{"formula": "orthorhombic HfSi3C4", "sg": "Amm2, #38", "xc": "PBEsol", "remark": "without LO-TO splitting", "highest phonon wavenumber at q = 0 (without LO–TO splitting) [1/cm]": 843}
{"formula": "TlInZnSiTe4", "sg": "I222", "case": "+1.5% uniaxial strain along [100], other dimensions held", "xc": "HSE06", "remark": "without LO-TO splitting", "highest phonon wavenumber at q = 0 (without LO–TO splitting) [1/cm]": 357}
{"formula": "rhombohedral NiIr3", "sg": "R-3m, #166", "xc": "r²SCAN", "remark": "doubtful; without LO-TO splitting", "highest phonon wavenumber at q = 0 (without LO–TO splitting) [1/cm]": 263}
{"formula": "IrOI2", "sg": "Immm", "xc": "r2SCAN+D3(BJ)", "remark": "doubtful; without LO-TO splitting", "highest phonon wavenumber at q = 0 (without LO–TO splitting) [1/cm]": 773}